crystal, system, method, remark, result
Cl replacing O in the TiN(001)/m-ZrO₂(010)/TiN(001) stack with 5.5 additional O per square nanometre, "d = 2.1 Å from the electrode's outermost plane, interface 1, 1 Ti + 2 Zr coordination, 9.2×10¹³ cm^-2", HSE, one site in one model, defect-induced gain in Bader electrons of the electrode 0.40; Bader effective charge of the Cl atom (negative = electrons gained) -0.69 e
N_O in a stack of (001)-oriented m-HfO₂ between (111)-oriented TiN electrodes, "d = 1.1 Å from the electrode's outermost plane, interface 1, 2 Hf + 1 Ti coordination, 6.3×10¹³ cm^-2", GGA-PBEsol, one site in one model; the defect moves or rebonds away from this site, defect-induced gain in Bader electrons of the electrode -0.81; Bader effective charge of the N atom (negative = electrons gained) -1.68 e
N doping on the O site in an amorphous Al₂O₃ capacitor stack with Mo(110) electrodes on both sides, "distance to the outermost electrode plane 4.9 Å, interface 1, in am-Al₂O₃, coordination 3 Al, sheet density 8.9×10¹³ cm⁻²", r²SCAN, one site in one model, defect-induced gain in Bader electrons of the electrode -0.06; Bader effective charge of the N atom (negative = electrons gained) -2.40 e; minimum bond length at the N atom (N–Al bond) 1.76 Å